Computed values

| crystal | space group | theory | formation enthalpy [eV atom⁻¹] |
|---|---|---|---|
| Na7(HPO4)2(PO4) | Pmn21 | DFT (r2SCAN) | -2.20 |